[r2SCAN] Mo3Ta in No. 221: density of states N(E) averaged over approximately EF ± 0.2 eV = 1.456 states/eV per atom, mean Fermi velocity ⟨vF⟩ = 3.346 10⁵ m/s
[PBE] Ni2Ga3 in P-3m1, +1% biaxial strain in the (0001) plane: density of states N(E) averaged over approximately EF ± 0.2 eV = 0.290 states/eV per atom
[AM05] Ag3Ta in No. 221: density of states N(E) averaged over approximately EF ± 0.2 eV = 1.795 states/eV per atom, mean Fermi velocity ⟨vF⟩ = 2.181 10⁵ m/s
[PBEsol] LiPd in No. 187: density of states N(E) averaged over approximately EF ± 0.2 eV = 0.329 states/eV per atom, mean Fermi velocity ⟨vF⟩ = 7.525 10⁵ m/s, direction-averaged ωp = 6.323 eV, basal-plane Drude plasma energy ħω_p = 7.349 eV, intraband plasma energy for polarisation parallel to the c axis = 3.457 eV, orientationally averaged ρλ figure of merit = 10.29 10⁻¹⁶ Ω m²
[TPSS] MgY in No. 221, constrained to the YIr lattice: density of states N(E) averaged over approximately EF ± 0.2 eV = 0.823 states/eV per atom, mean Fermi velocity ⟨vF⟩ = 3.547 10⁵ m/s
[r2SCAN] tetragonal C2Y, sheared by +2.25% between the [001] and [100] axes: density of states N(E) averaged over approximately EF ± 0.2 eV = 0.242 states/eV per atom, mean Fermi velocity ⟨vF⟩ = 9.711 10⁵ m/s, direction-averaged ωp = 7.124 eV, orientationally averaged ρλ figure of merit = 10.37 10⁻¹⁶ Ω m²
[PBEsol] TaNbC2 in P4/mmm: density of states N(E) averaged over approximately EF ± 0.2 eV = 0.329 states/eV per atom, mean Fermi velocity ⟨vF⟩ = 8.654 10⁵ m/s
[LDA] BeSiTa in No. 194: density of states N(E) averaged over approximately EF ± 0.2 eV = 0.312 states/eV per atom, Voigt–Reuss–Hill shear modulus = 130.1 GPa, E_VRH = 320.7 GPa, stiffness matrix element C11 = 372.5 GPa, stiffness matrix element C12 = 120.7 GPa, stiffness matrix element C13 = 120.3 GPa
[LDA] InTi2 in No. 139: density of states N(E) averaged over approximately EF ± 0.2 eV = 1.138 states/eV per atom, mean Fermi velocity ⟨vF⟩ = 2.642 10⁵ m/s
[r2SCAN] Ag2CuRu in P3m1: density of states N(E) averaged over approximately EF ± 0.2 eV = 0.742 states/eV per atom, mean Fermi velocity ⟨vF⟩ = 4.300 10⁵ m/s, direction-averaged ωp = 6.136 eV, basal-plane Drude plasma energy ħω_p = 6.513 eV, intraband plasma energy for polarisation parallel to the c axis = 5.303 eV, orientationally averaged ρλ figure of merit = 8.373 10⁻¹⁶ Ω m²
[r2SCAN] InSbZn in No. 129: density of states N(E) averaged over approximately EF ± 0.2 eV = 0.334 states/eV per atom, direction-averaged ωp = 5.741 eV, basal-plane Drude plasma energy ħω_p = 6.489 eV, intraband plasma energy for polarisation parallel to the c axis = 3.827 eV, orientationally averaged ρλ figure of merit = 14.90 10⁻¹⁶ Ω m², (ρλ)_ab = 11.81 10⁻¹⁶ Ω m²
[revTPSS] half-Heusler CoNbSb: density of states N(E) averaged over approximately EF ± 0.2 eV = 1.434 states/eV per atom, mean Fermi velocity ⟨vF⟩ = 2.202 10⁵ m/s
[PBE] SrSi in Cmcm, on the lattice of CaSi: density of states N(E) averaged over approximately EF ± 0.2 eV = 0.352 states/eV per atom
[PBE] NiAs-type ScTe in No. 194: density of states N(E) averaged over approximately EF ± 0.2 eV = 0.804 states/eV per atom, mean Fermi velocity ⟨vF⟩ = 3.298 10⁵ m/s
[PBEsol] B2 RuSc in No. 221: density of states N(E) averaged over approximately EF ± 0.2 eV = 0.896 states/eV per atom, mean Fermi velocity ⟨vF⟩ = 5.319 10⁵ m/s, Voigt–Reuss–Hill shear modulus = 57.10 GPa, E_VRH = 152.7 GPa, stiffness matrix element C11 = 257.2 GPa, stiffness matrix element C12 = 105.6 GPa [measured: Young's modulus 155 GPa (B2)]
[LDA] breithauptite (NiSb) in No. 194: density of states N(E) averaged over approximately EF ± 0.2 eV = 0.475 states/eV per atom, mean Fermi velocity ⟨vF⟩ = 6.419 10⁵ m/s
[r2SCAN] V in No. 229: density of states N(E) averaged over approximately EF ± 0.2 eV = 1.694 states/eV per atom, mean Fermi velocity ⟨vF⟩ = 4.052 10⁵ m/s
[r2SCAN] CNNb4Si2 in No. 164: density of states N(E) averaged over approximately EF ± 0.2 eV = 0.364 states/eV per atom, Voigt–Reuss–Hill shear modulus = 101.3 GPa, E_VRH = 263.1 GPa, stiffness matrix element C11 = 290.2 GPa, stiffness matrix element C12 = 158.5 GPa, stiffness matrix element C13 = 184.5 GPa
[PBEsol] HfWRuC in P-6m2, on the lattice of HfWAlC: density of states N(E) averaged over approximately EF ± 0.2 eV = 0.522 states/eV per atom
[PBEsol] hexagonal diamond Sn (remark: doubtful): density of states N(E) averaged over approximately EF ± 0.2 eV = 0.053 states/eV per atom
[r2SCAN] Ag3Sn in No. 221 (remark: doubtful): density of states N(E) averaged over approximately EF ± 0.2 eV = 0.280 states/eV per atom
[LDA] LuSnZn in No. 216, constrained to the LuAuSn lattice: density of states N(E) averaged over approximately EF ± 0.2 eV = 0.581 states/eV per atom, mean Fermi velocity ⟨vF⟩ = 6.068 10⁵ m/s
[PBEsol] body-centered cubic Na: density of states N(E) averaged over approximately EF ± 0.2 eV = 0.462 states/eV per atom, mean Fermi velocity ⟨vF⟩ = 10.59 10⁵ m/s, Voigt–Reuss–Hill shear modulus = 2.74 GPa, E_VRH = 7.35 GPa, stiffness matrix element C11 = 8.67 GPa, stiffness matrix element C12 = 7.32 GPa [measured: shear modulus 2.53 GPa (bcc, 298 K), Young's modulus 6.8 GPa (bcc, 298 K), C11 7.3 GPa (cubic, single crystal, 298 K, adiabatic), C12 6.2 GPa (single crystal, 298 K, adiabatic)]
[r2SCAN] AuInPd2 in No. 156: density of states N(E) averaged over approximately EF ± 0.2 eV = 0.442 states/eV per atom, mean Fermi velocity ⟨vF⟩ = 6.092 10⁵ m/s